DFT results

| compound | symmetry | system | functional | result |
|---|---|---|---|---|
| monoclinic Cs₃KAg₂SbAs | Pm, no. 6 | - | MACE-MPA-0 (machine-learned potential) | Hill shear modulus 5.59 GPa; Hill Young's modulus E_H 14.92 GPa; maximum zone-centre phonon frequency ω_max of the modelled cell 204.5 cm⁻¹; ΔE_mix vs. Pm Cs₃KAg₂Sb₂ and Pm Cs₃KAg₂As₂ -1.475 meV per atom; polycrystalline Poisson's ratio ν (Hill average) 0.335; speed of sound (longitudinal, polycrystalline) 2.229 km s⁻¹ |
| CsCl-type RhGa | - | - | GGA-PBEsol | density of states within about 0.2 eV of the Fermi energy 0.410 states/eV per atom; average Fermi velocity 4.575 10⁵ m/s |
| monoclinic Y₄RuIr | C2/c, no. 15 | neutral vacant Ru site, calculated in a cell of 24 atoms | GGA-PBEsol | density of states within about 0.4 eV of the Fermi energy 0.928 states/eV per atom |
| tetragonal Cu₂PdCo₄Pt | P4/mmm, no. 123 | - | DFT-LDA | volume per atom 11.5 A^3/atom |